First-principles data

SrIrSi (space group P4/nmm)
functional: HSE06
heat of formation: -0.84 eV/atom

half-Heusler YNiBi, at a pressure of 8 GPa
functional: PET-MAD-S 1.6 (machine-learned potential)
lattice thermal conductivity at 300 K, averaged over x, y and z: 10.97 W/m·K
mean phonon thermal conductivity κph at 300 K, excluding phonon-isotope scattering: 11.09 W/m·K

Mg3Pb4S7 (space group R-3m)
functional: PBEsol
atomic volume: 22.1 Å3/atom

Ca3GeN3 (space group R-3)
functional: optB88-vdW
heat of formation: -1.25 eV/atom

Rb2HfCl2I4 (space group C2/m), uniaxial [100] strain of +1%, laterally clamped
functional: HSE06
average nearest-neighbor distance: 2.875 Å
d_min(Cl–first shell): 2.426 Å
d_max from Cl to its first coordination shell: 2.426 Å

α-ThSi2-type lanthanum digermanide, +1.5% [001] uniaxial strain
functional: r2SCAN
remark: without LO-TO splitting
top zone-centre optical mode: 201 1/cm

Ru5Al3 (space group P-6m2)
functional: PBEsol+DMFT
largest persistent d-electron local moment in the paramagnet: 0.118 μ_B
maximum short-time (τ = 0) d-shell moment: 1.591 μ_B
quasiparticle mass enhancement: 1.157

TaPt2 (space group Cmcm), sheared by +1.5% between the [001] and [100] axes
functional: optB86b-vdW
electronic density of states near the Fermi level (within about 0.2 eV): 0.407 states/eV per atom

ordered NiGa0.5Al0.5 (space group Fm-3m)
functional: rSCAN
electronic density of states near the Fermi level (within about 0.2 eV): 0.410 states/eV per atom
mean carrier speed at the Fermi energy: 7.395 10⁵ m/s

ordered In0.5Ga0.5S0.5Se0.5 (space group R3m), biaxial ε∥ = -2%, (0001) plane
functional: vdW-DF3-opt1
E_strain: 6.812 meV/atom
direction-averaged in-plane stress σip (positive for tension): -2.134 GPa

InBP2 (space group R3m)
functional: PET-OMAD-S (machine-learned potential)
bulk modulus K: 88 GPa

ZnPtSn (space group F-43m)
functional: WC
electronic density of states near the Fermi level (within about 0.2 eV): 0.383 states/eV per atom
mean carrier speed at the Fermi energy: 10.84 10⁵ m/s

V3NbN4 (space group Pmm2), with the lattice vectors of Ta3NbN4
functional: AM05
electronic density of states near the Fermi level (within about 0.2 eV): 0.180 states/eV per atom

2H-NbS2 (space group P63/mmc)
functional: rev-vdW-DF2
atomic volume: 19.1 Å3/atom

CuGa3Bi2Se2 (space group P-4m2)
functional: r2SCAN
remark: without LO-TO splitting
top zone-centre optical mode: 224 1/cm

monoclinic fergusonite lutetium niobate
functional: HSE06
calculated minimum direct band gap: 5.420 eV